Calculations on AlGa<sub>2</sub>P<sub>3</sub> [C222, No. 21] with r²SCAN+rVV10 yield an orientationally averaged effective hole mass (harmonic average) of 0.272 m0.
With r²SCAN+D3(BJ)-ATM, we obtain for Ca<sub>5</sub>SrO<sub>6</sub> [C2/m, No. 12] an orientationally averaged effective hole mass (harmonic average) of 0.888 m0.
Calculations on a two-dimensional (2D) nanosheet of Hf<sub>3</sub>S<sub>2</sub>Se<sub>2</sub>Te<sub>2</sub> [C2, No. 5] (thickness 1 layer) with mBEEF yield an orientationally averaged effective hole mass (harmonic average) of 0.216 m0.
With GGA-PBEsol, we obtain for Al<sub>4</sub>Cu<sub>4</sub>Te<sub>3</sub>SeS<sub>4</sub> [P1, No. 1] (remark: doubtful) an orientationally averaged effective hole mass (harmonic average) of 0.364 m0.
With LDA, we obtain for V<sub>2</sub>Zn<sub>3</sub>O<sub>8</sub> [R-3m, No. 166] an orientationally averaged effective hole mass (harmonic average) of 1.305 m0.
With r²SCAN, we obtain for Al5P4Sb [Cm] an orientationally averaged effective hole mass (harmonic average) of 0.352 m0.
With r²SCAN+rVV10, we obtain for Sc2Se3 [R-3m] an orientationally averaged effective hole mass (harmonic average) of 0.724 m0.
With r²SCAN+SOC, we obtain for Ag2CdSiS3Te [Cm] an orientationally averaged effective hole mass (harmonic average) of 0.849 m0.